Calculations on the point defect V_In[0] in Ca₅Cu₂In in Fmmm, orthorhombic (32-atom host supercell) with r2SCAN meta-GGA yield a density of states N(E) averaged over approximately E_F ± 0.4 eV of 0.658 states/eV per atom.
With GGA-PBEsol, we obtain for the point defect V_Ni[0] in Ac₂MnNiO₆ in C2/m, monoclinic (pure-element reservoirs, 40-atom supercell) a ΔE_f of 1.90 eV.
Calculations on the (010) surface of Hf2Ni2AlSb in I-42d (10.5 Å film) with r2SCAN+rVV10 yield a CBM depth below vacuum of 4.13 eV.
With r2SCAN+D3(BJ), we obtain for the point defect Ti_Zr in HfZr₂Se₆ in P3̄1m, trigonal (1 out of 6) a cell length a of 6.491 Å, a c-axis length of 6.168 Å, a doped-site bond distance d_avg, averaged over the 6 nearest neighbours of 2.588 Å and a volumetric strain based on volume per atom of -1.494 %.
With r2SCAN meta-GGA, we obtain for LaMnFeSi₂ in I4̄m2, tetragonal a cell length a of 4.114 Å, a c-axis length of 10.60 Å, a mass per unit volume of 5.662 g/cm^3, an average nearest-neighbor distance of 2.620 Å and a shortest interatomic distance of 2.482 Å.
Calculations on Cu₂CdSiS₃Se in Cm, monoclinic with r2SCAN+D3(BJ)-ATM yield a computed band gap of 1.30 eV.
With r2SCAN meta-GGA, we obtain for the Ba₃LaO₄(100) surface in I4/mmm, tetragonal (13.4 Å thick film) an E_vac − E_F of 2.50 eV.
With TASK, we obtain for the (001) surface of Na4UO5 in I4/m (6.9 Å film) a CBM depth below vacuum of 1.43 eV.
With HSE06 hybrid DFT, we obtain for YGa2Sb in P4/mmm a density of states N(E) averaged over approximately E_F ± 0.4 eV of 0.302 states/eV per atom.
With GGA-PBEsol, we obtain for Nb substituting for Si in BaSi2 in P4332 (1 in 16) a total spin magnetic moment of the cell of 3.001 μ_B and a maximum local spin moment of 1.380 μ_B.
With DFT-LDA, we obtain for an atomically thin sheet of HfPt₃Se₈ in C2/m, monoclinic (number of layers: 2) a CBM depth below vacuum of 5.06 eV.
Calculations on TiTa₄C₄ in I4/m, tetragonal with HSE06 hybrid DFT yield a density of states N(E) averaged over approximately E_F ± 0.4 eV of 0.301 states/eV per atom.
With r2SCAN meta-GGA, we obtain for the Ba₂PtSi(112̄0) surface in R3m, rhombohedral (4.3 Å thick film) a surface formation energy of 0.54 J/m².
Calculations on the point defect N_H (1-fold site) in Ca₄Rh₃H₁₂ in Im3̄m, cubic (1 out of 24) with HSE06 hybrid DFT (remark: doubtful) yield a ΔE_sub of 0.79 eV.
Calculations on HfNbSeSTe₂ in P1, triclinic with r2SCAN+D3(BJ) yield an average volume per atom of 25.5 Å^3/atom.
With r2SCAN meta-GGA, we obtain for Co₄Pt₃Pd in P4/mmm, tetragonal a density of states N(E) averaged over approximately E_F ± 0.4 eV of 0.846 states/eV per atom, a DOS spin polarization near E_F of -64.91 % and a maximum local spin moment of 2.171 μ_B.
Calculations on ScRuFe₂C in P4/mmm, tetragonal with N12 yield a density of states N(E) averaged over approximately E_F ± 0.4 eV of 0.963 states/eV per atom, a DOS spin polarization near E_F of -50.72 % and a maximum local spin moment of 1.511 μ_B.
With MS0, we obtain for Ti₃Fe₂Al in P4/mmm, tetragonal a density of states N(E) averaged over approximately E_F ± 0.2 eV of 0.470 states/eV per atom.
Calculations on the (110) surface of K2NiO2 in I4/mmm (11.1 Å film) with r2SCAN+rVV10 yield a net magnetic moment μ of 0.40 μB per atom.
With HSE06 hybrid DFT, we obtain for the point defect v_V[0] (14-fold site) in V₅B₂Ge in I4/mcm, tetragonal (pure-element reservoirs, 32-atom supercell) (remark: doubtful: it includes the strain energy of another functional's geometry) a ΔE_f of 3.93 eV.
Calculations on the point defect Bi_Sb (site 1 of 2) in Sc₈SnSb₅ in I4̄, tetragonal (1 out of 10) with GGA-PBEsol yield a ΔE_sub of 0.61 eV.
With GGA-PBEsol, we obtain for the (110) surface of ErAu4 in I4/m (9.4 Å film) a surface formation energy of 1.18 J/m².
Calculations on LiSn₂Cl₅ in P1, triclinic with GGA-PBEsol yield an average volume per atom of 26.4 Å^3/atom.
Calculations on the point defect Cd_In (site 3 of 3) in Ca₂In₈Ga in Cmmm, orthorhombic (1 out of 24) with GGA-PBEsol yield a density of states N(E) averaged over approximately E_F ± 0.4 eV of 0.458 states/eV per atom.
With DFT-LDA, we obtain for the Sc₂SbTe(110) surface in P4/mmm, tetragonal (11.6 Å thick film) (remark: doubtful: it includes the strain energy of another functional's geometry) a surface formation energy of 0.62 J/m².
Calculations on Zr₄NiZn₃ in P4/mmm, tetragonal with SevenNet-0 (machine-learned potential) yield an incompressibility of 112 GPa.
With HSE06 hybrid DFT, we obtain for Sc₃Ru₂Co in Cmmm, orthorhombic a computed band gap of 0.00 eV.
Calculations on an atomically thin sheet of InGa₃Se₄ with r2SCAN meta-GGA yield a cell length a of 3.831 Å, a unit cell dimension b of 6.649 Å and a distance between the outermost atomic planes of 5.034 Å.
With HSE06 hybrid DFT, we obtain for BeCd4Se5 in I-4 a computed widest gap in the density of states around E_F of 1.924 eV and a computed ε(lowest unoccupied) − ε(highest occupied) of 1.924 eV.
Calculations on Zn substituting for Al (next to 4 Al, 2 Ir and 6 Pt) in IrPt2Al3 in Fmmm (1 in 12) with r2SCAN meta-GGA yield a cell length a of 5.699 Å, a unit cell dimension b of 5.699 Å, a c-axis length of 20.85 Å, a doped-site bond distance d_avg, averaged over the 12 nearest neighbours of 2.747 Å and a volumetric strain based on volume per atom of -0.423 %.
Calculations on S substituting for O (site 5 of 6) in MgZnSnO4 in Cm (1 in 16) with SevenNet-l3i5 (machine-learned potential) yield a ΔE_sub of 2.93 eV.
With r2SCAN+rVV10+SOC, we obtain for LaIr₂PdAl₄ in R3̄m, rhombohedral a density of states N(E) averaged over approximately E_F ± 0.4 eV of 0.378 states/eV per atom.